Task: estimate the DFT-HSE06 result for monoclinic Ca₃Bi₂Ge₃O₁₂ (space group P2₁/m).
Answer: calculated band gap 4.28 eV